When Zn2HgSSe2 [Cmc21] is calculated with DFT (PBEsol), the GH is 23.77 GPa, the Young's modulus E in the Hill approximation is 63.39 GPa, the Poisson's ratio (Voigt–Reuss–Hill average) is 0.333, the longitudinal sound velocity vl (polycrystalline) is 3.913 km/s and the polycrystalline transverse sound velocity is 1.958 km/s.
When MoAgCl6 [R-3] is calculated with PET-OMat-S (machine-learned potential), the GH is 5.52 GPa, the Young's modulus E in the Hill approximation is 14.62 GPa, the elastic stiffness constant C11 is 19.59 GPa, the elastic stiffness constant C12 is 8.25 GPa, the elastic stiffness constant C13 is 10.33 GPa and the elastic stiffness constant C33 is 32.70 GPa.
When tetragonal BaSrCl4 [No. 123] is calculated with PET-MAD-S 1.6 (machine-learned potential), the GH is 13.52 GPa, the Young's modulus E in the Hill approximation is 35.98 GPa, the elastic stiffness constant C11 is 52.91 GPa, the elastic stiffness constant C12 is 31.23 GPa, the elastic stiffness constant C13 is 21.42 GPa and the elastic stiffness constant C33 is 65.00 GPa.
We ran PET-OMat-S (machine-learned potential) on monoclinic Pt16BiP [No. 12] and found that its GH is 28.67 GPa, its Young's modulus E in the Hill approximation is 81.86 GPa, its Poisson's ratio (Voigt–Reuss–Hill average) is 0.428, its longitudinal sound velocity vl (polycrystalline) is 3.448 km/s, its polycrystalline transverse sound velocity is 1.226 km/s and its Debye temperature from elastic constants is 163.7 K.
We ran PET-OMat-S (machine-learned potential) on orthorhombic Ga3AlNP3 [No. 25] and found that its GH is 56.99 GPa, its Young's modulus E in the Hill approximation is 141.3 GPa, its Poisson's ratio (Voigt–Reuss–Hill average) is 0.240, its empirical Vickers hardness estimate is 8.605 GPa, its longitudinal sound velocity vl (polycrystalline) is 6.485 km/s and its polycrystalline transverse sound velocity is 3.794 km/s.
When rhombohedral Ga2Al2B3N7 [No. 160] is calculated with MACE-MPA-0 (machine-learned potential), the GH is 103.7 GPa, the Young's modulus E in the Hill approximation is 271.4 GPa, the elastic stiffness constant C11 is 370.7 GPa, the elastic stiffness constant C12 is 198.4 GPa, the elastic stiffness constant C13 is 105.8 GPa and the elastic stiffness constant C33 is 580.1 GPa.
When tetragonal Mg3SeTe2 [No. 119] is calculated with PET-MAD-S 1.6 (machine-learned potential), the GH is 14.78 GPa, the Young's modulus E in the Hill approximation is 39.37 GPa, the elastic stiffness constant C11 is 62.44 GPa, the elastic stiffness constant C12 is 21.15 GPa, the elastic stiffness constant C13 is 33.17 GPa and the elastic stiffness constant C33 is 51.30 GPa.
We ran PET-MAD-S 1.6 (machine-learned potential) on Ag6ZnGa [P4/mmm] and found that its GH is 23.50 GPa, its Young's modulus E in the Hill approximation is 64.21 GPa, its elastic stiffness constant C11 is 97.01 GPa, its elastic stiffness constant C12 is 70.83 GPa, its elastic stiffness constant C13 is 72.05 GPa and its elastic stiffness constant C33 is 94.48 GPa.
When Zr6PdBi2 [P-62m] is calculated with SevenNet-0 (machine-learned potential), the GH is 11.63 GPa, the Young's modulus E in the Hill approximation is 33.53 GPa, the elastic stiffness constant C11 is 109.4 GPa, the elastic stiffness constant C12 is 93.98 GPa, the elastic stiffness constant C13 is 84.71 GPa and the elastic stiffness constant C33 is 114.8 GPa.
When monoclinic Fe3Ir8 [No. 12] is calculated with MACE-MPA-0 (machine-learned potential), the GH is 174.9 GPa, the Young's modulus E in the Hill approximation is 442.8 GPa, the Poisson's ratio (Voigt–Reuss–Hill average) is 0.266, the longitudinal sound velocity vl (polycrystalline) is 5.436 km/s, the polycrystalline transverse sound velocity is 3.071 km/s and the Debye temperature from elastic constants is 423.1 K.
When rhombohedral Au2AlInO4 [No. 166] is calculated with PET-OMat-S (machine-learned potential), the GH is 41.81 GPa, the Young's modulus E in the Hill approximation is 113.8 GPa, the elastic stiffness constant C11 is 177.9 GPa, the elastic stiffness constant C12 is 84.93 GPa, the elastic stiffness constant C13 is 98.36 GPa and the elastic stiffness constant C33 is 375.6 GPa.
When rhombohedral Mn6Si [No. 166] is calculated with SevenNet-l3i5 (machine-learned potential), the GH is 71.40 GPa, the Young's modulus E in the Hill approximation is 191.0 GPa, the elastic stiffness constant C11 is 377.7 GPa, the elastic stiffness constant C12 is 141.7 GPa, the elastic stiffness constant C13 is 98.59 GPa and the elastic stiffness constant C33 is 340.3 GPa.
We ran rVV10 on tetragonal Ru2RhCo4Ni [No. 123] (remark: doubtful) and found that its GH is 123.8 GPa, its Young's modulus E in the Hill approximation is 312.8 GPa, its elastic stiffness constant C11 is 333.0 GPa, its elastic stiffness constant C12 is 149.2 GPa, its elastic stiffness constant C13 is 172.0 GPa and its elastic stiffness constant C33 is 328.0 GPa.
When triclinic Zr10NbW [No. 2] is calculated with PET-OMat-S (machine-learned potential), the GH is 19.93 GPa, the Young's modulus E in the Hill approximation is 55.44 GPa, the Poisson's ratio (Voigt–Reuss–Hill average) is 0.391, the longitudinal sound velocity vl (polycrystalline) is 3.864 km/s, the polycrystalline transverse sound velocity is 1.637 km/s and the Debye temperature from elastic constants is 196.3 K.
We ran MACE-MPA-0 (machine-learned potential) on tetragonal Np2Pt2Tl [No. 127] (remark: not the ground state) and found that its GH is 31.53 GPa, its Young's modulus E in the Hill approximation is 85.93 GPa, its elastic stiffness constant C11 is 140.9 GPa, its elastic stiffness constant C12 is 85.69 GPa, its elastic stiffness constant C13 is 88.47 GPa and its elastic stiffness constant C33 is 133.1 GPa.
We ran SevenNet-l3i5 (machine-learned potential) on tetragonal NiAgIn4 [No. 123] and found that its GH is 14.29 GPa, its Young's modulus E in the Hill approximation is 39.50 GPa, its elastic stiffness constant C11 is 78.88 GPa, its elastic stiffness constant C12 is 51.21 GPa, its elastic stiffness constant C13 is 43.92 GPa and its elastic stiffness constant C33 is 69.39 GPa.
When triclinic C8H12Se4 [No. 2] is calculated with r2SCAN+D3(BJ), the GH is 2.99 GPa, the Young's modulus E in the Hill approximation is 8.12 GPa and the Poisson's ratio (Voigt–Reuss–Hill average) is 0.355.
When CrFe2Ru [I4/mmm] is calculated with MACE-MPA-0 (machine-learned potential), the GH is 83.60 GPa, the Young's modulus E in the Hill approximation is 210.7 GPa, the elastic stiffness constant C11 is 195.5 GPa, the elastic stiffness constant C12 is 121.2 GPa, the elastic stiffness constant C13 is 112.2 GPa and the elastic stiffness constant C33 is 237.4 GPa.
When cubic Ta6NiPt [No. 200] is calculated with PET-OMat-S (machine-learned potential), the GH is 81.66 GPa, the Young's modulus E in the Hill approximation is 215.9 GPa, the elastic stiffness constant C11 is 373.7 GPa, the elastic stiffness constant C12 is 116.0 GPa, the elastic stiffness constant C44 is 59.66 GPa and the Poisson's ratio (Voigt–Reuss–Hill average) is 0.322.
We ran PET-MAD-S 1.6 (machine-learned potential) on Pd6BiTe2 [I4mm] and found that its GH is 23.24 GPa, its Young's modulus E in the Hill approximation is 64.36 GPa, its elastic stiffness constant C11 is 117.6 GPa, its elastic stiffness constant C12 is 74.93 GPa, its elastic stiffness constant C13 is 81.30 GPa and its elastic stiffness constant C33 is 131.2 GPa.
When tetragonal Y2Cu4As5 [No. 139] is calculated with PET-OMAD-S (machine-learned potential), the GH is 43.89 GPa, the Young's modulus E in the Hill approximation is 114.1 GPa, the elastic stiffness constant C11 is 160.1 GPa, the elastic stiffness constant C12 is 58.16 GPa, the elastic stiffness constant C13 is 73.97 GPa and the elastic stiffness constant C33 is 126.1 GPa.
We ran DFT (PBEsol) on Al8P5Bi3 [Amm2] and found that its GH is 33.59 GPa, its Young's modulus E in the Hill approximation is 86.23 GPa, its Poisson's ratio (Voigt–Reuss–Hill average) is 0.283, its longitudinal sound velocity vl (polycrystalline) is 5.091 km/s, its polycrystalline transverse sound velocity is 2.799 km/s and its Debye temperature from elastic constants is 321.4 K.
We ran DFT-LDA on 4H-carborundum and found that its GH is 193.5 GPa, its Young's modulus E in the Hill approximation is 451.8 GPa, its elastic stiffness constant C11 is 512.1 GPa, its elastic stiffness constant C12 is 114.6 GPa and its elastic stiffness constant C13 is 55.42 GPa. Experimentally, it has a Young's modulus of 480 GPa (4H, single crystal, 298 K, p-type layer, doubly-clamped beams, resonant beam frequency), a C11 of 502 GPa (hexagonal (4H, 6H), single crystal, one value given for both 4H and 6H), a C12 of 95 GPa (hexagonal (4H, 6H), single crystal, one value given for both 4H and 6H) and a C13 of 52 GPa (4H, 300 K). Experimentally, SiC (phase not stated) has a shear modulus of 181 GPa (ceramic, 99.99% purity).
We ran PET-OMat-S (machine-learned potential) on tetragonal Co2CuAl [No. 123] (on the lattice of Ru2CuAl) and found that its GH is 37.31 GPa, its Young's modulus E in the Hill approximation is 96.93 GPa, its elastic stiffness constant C11 is 171.6 GPa, its elastic stiffness constant C12 is -3.50 GPa, its elastic stiffness constant C13 is 73.51 GPa and its elastic stiffness constant C33 is 93.19 GPa.
We ran SevenNet-l3i5 (machine-learned potential) on tetragonal Co2NiSn [No. 123] and found that its GH is 60.75 GPa, its Young's modulus E in the Hill approximation is 161.8 GPa, its elastic stiffness constant C11 is 215.3 GPa, its elastic stiffness constant C12 is 156.1 GPa, its elastic stiffness constant C13 is 126.7 GPa and its elastic stiffness constant C33 is 202.6 GPa.
We ran PET-OMat-S (machine-learned potential) on tetragonal CeAg2In [No. 131] and found that its GH is 12.85 GPa, its Young's modulus E in the Hill approximation is 35.75 GPa, its largest normal-mode wavenumber at the simulation cell's Brillouin-zone center is 129.3 cm⁻¹, its ΔE vs. Fm-3m order is 207.5 meV/atom and its Poisson's ratio (Voigt–Reuss–Hill average) is 0.391.
When CaTiAs2O8 [C2/m] is calculated with MACE-MPA-0 (machine-learned potential), the GH is 42.39 GPa, the Young's modulus E in the Hill approximation is 103.9 GPa, the Poisson's ratio (Voigt–Reuss–Hill average) is 0.226, the longitudinal sound velocity vl (polycrystalline) is 5.718 km/s, the polycrystalline transverse sound velocity is 3.404 km/s and the Debye temperature from elastic constants is 467.4 K.
When cubic ErPdAs [No. 216] is calculated with PET-OMat-S (machine-learned potential), the GH is 39.34 GPa, the Young's modulus E in the Hill approximation is 104.1 GPa, the elastic stiffness constant C11 is 134.7 GPa, the elastic stiffness constant C12 is 79.42 GPa, the elastic stiffness constant C44 is 49.86 GPa and the Poisson's ratio (Voigt–Reuss–Hill average) is 0.323.
We ran PET-OMat-S (machine-learned potential) on cubic PbCuTiH6 [No. 216] and found that its GH is 22.43 GPa, its Young's modulus E in the Hill approximation is 59.94 GPa, its elastic stiffness constant C11 is 82.90 GPa, its elastic stiffness constant C12 is 50.04 GPa, its elastic stiffness constant C44 is 27.63 GPa and its Poisson's ratio (Voigt–Reuss–Hill average) is 0.336.
When tetragonal Nb3Al2 [No. 127] is calculated with PET-MAD-S 1.6 (machine-learned potential), the GH is 91.95 GPa, the Young's modulus E in the Hill approximation is 228.0 GPa, the elastic stiffness constant C11 is 250.4 GPa, the elastic stiffness constant C12 is 89.97 GPa, the elastic stiffness constant C13 is 104.1 GPa and the elastic stiffness constant C33 is 217.7 GPa.
We ran r2SCAN meta-GGA on L12 Pd3Sn [No. 221] and found that its GH is 62.21 GPa, its Young's modulus E in the Hill approximation is 166.2 GPa, its elastic stiffness constant C11 is 231.7 GPa, its elastic stiffness constant C12 is 136.5 GPa, its elastic stiffness constant C44 is 74.43 GPa and its Poisson's ratio (Voigt–Reuss–Hill average) is 0.335.
When tetragonal Ru8Ni [No. 139] is calculated with PET-OMat-S (machine-learned potential), the GH is 161.0 GPa, the Young's modulus E in the Hill approximation is 404.6 GPa, the elastic stiffness constant C11 is 519.8 GPa, the elastic stiffness constant C12 is 105.4 GPa, the elastic stiffness constant C13 is 203.9 GPa and the elastic stiffness constant C33 is 423.7 GPa.